Simulation summary

- AgAlTe2 [I-42d], Hg(Ag), on 1 of 8 sublattice sites: HISS theoretical electronic gap between occupied and empty levels 0.000 eV
- Ca5InSi2 [Fmmm], neutral N(i), simulation box of 32 atoms: WC DOS near EF (about ±0.4 eV) 0.558 states/eV per atom
- Mn2Fe3Al4 [P-3m1]: r2SCAN (remark: doubtful: it includes the strain energy of another functional's geometry) heat of formation -0.16 eV per atom
- Bi3SbP4S4 [P1]: N12-SX (remark: doubtful: it includes the strain energy of another functional's geometry) ΔH_mix relative to SbPS (P1) and BiPS (P1) -24.91 meV atom⁻¹
- ZrMoN [P4/nmm], (100) surface, 4.8 Å film: r2SCAN+SOC surface energy γ 3.12 J m⁻²
- CoPt5 [P4/mmm], (101) slab, 10.6 Å slab: r2SCAN vacuum work function 5.15 eV
- Fe4Pt4Ni [I4/mmm], (110) slab, 11.4 Å slab: PBEsol+DMFT maximum dynamically screened moment of a d shell in the paramagnetic state 2.877 μB, maximum short-time (τ = 0) d-shell moment 3.001 μB
- As2S2Se [P21/c]: LDA (remark: doubtful: it includes the strain energy of another functional's geometry) heat of formation -0.12 eV per atom
- CoPdSb2 [P-3m1]: PET-OMat-S (machine-learned potential) lowest Γ-point phonon frequency excluding acoustic modes (imaginary reported as negative) 102.7 cm^-1
- LiBiZr2O6 [R3], F(O) (site 2 of 2), dopant: F, 8.33%: AM05 net spin magnetisation per cell 0.999 μB, largest local magnetic moment (spin contribution) 0.360 μB
- Pd4Se [Fdd2]: r2SCAN DOS near EF (about ±0.4 eV) 0.633 states/eV per atom
- Fe5CoNi4 [P4/mmm]: HSE12s DOS near EF (about ±0.2 eV) 0.437 states/eV per atom, spin polarization P close to the Fermi level -51.14 %, largest local magnetic moment (spin contribution) 3.506 μB